Within DFT (PBEsol), the (110) face of tetragonal Ti2Ga3 in P4/m (d_slab = 13.2 Å) is found to have a specific surface energy of 2.2 J m⁻². The (101) face of tetragonal ScZr4Cu in P4/mmm (d_slab = 12.3 Å) was studied in DFT-LDA (remark: doubtful: it includes the strain energy of another functional's geometry), where its specific surface energy equals 1.9 J m⁻². Within r2SCAN+rVV10, the (010) surface of CaSn2Se3 in C2/m (6.3 Å film) is found to have a specific surface energy of 0.7 J m⁻². The (110) face of monoclinic La4Pd2Sn5 in C2/m (d_slab = 8.6 Å) was studied in SOGGA (remark: doubtful: it includes the strain energy of another functional's geometry), where its specific surface energy equals 1.2 J m⁻². Within r2SCAN+SOC, the (010) face of orthorhombic RbAu2PSe4 in I222 (d_slab = 12.0 Å) (remark: doubtful: it includes the strain energy of another functional's geometry) is found to have a specific surface energy of 0.1 J m⁻². Within HSE06 hybrid DFT, the (11-20) surface of CsLaTe2 in R-3m (9.4 Å film) is found to have a specific surface energy of 0.4 J m⁻². Within r2SCAN meta-GGA, the (101) surface of Ti2Cr in I4/mmm (11.6 Å film) is found to have a specific surface energy of 2.5 J m⁻². The (010) face of orthorhombic PdPt3Ge2 in Pmc21 (d_slab = 15.2 Å) was studied in optB88-vdW (remark: doubtful: it includes the strain energy of another functional's geometry), where its specific surface energy equals 1.3 J m⁻². Within r2SCAN meta-GGA, the (100) face of tetragonal In4AlP4Sb in I-4m2 (d_slab = 4.2 Å) (remark: doubtful: it includes the strain energy of another functional's geometry) is found to have a specific surface energy of 0.5 J m⁻². The (100) face of orthorhombic Ti2MoAl3 in Cmmm (d_slab = 8.1 Å) was studied in DFT (PBEsol), where its specific surface energy equals 1.8 J m⁻². The (010) surface of Ni3Sb2As2 in P21/c (12.7 Å film) was studied in HISS (remark: doubtful: it includes the strain energy of another functional's geometry), where its specific surface energy equals 0.9 J m⁻². The (10-10) face of hexagonal TiIrPt in P63/mmc (d_slab = 11.3 Å) was studied in r2SCAN meta-GGA, where its specific surface energy equals 2.1 J m⁻².